DFT (r2SCAN) predicts that Ag2HgSiSe2S2 (space group C2) has a 46 component of the elastic stiffness tensor in Voigt notation of 0.8 GPa.
r2SCAN+rVV10 gives C10H18CaCl2N2O4 (space group P21/c) a 44 component of the elastic stiffness tensor in Voigt notation of 8.8 GPa, a 55 component of the elastic stiffness tensor in Voigt notation of 6.2 GPa, a 66 component of the elastic stiffness tensor in Voigt notation of 5.3 GPa, a 15 component of the elastic stiffness tensor in Voigt notation of 0.3 GPa, a 25 component of the elastic stiffness tensor in Voigt notation of -1.8 GPa and a 35 component of the elastic stiffness tensor in Voigt notation of 1.6 GPa.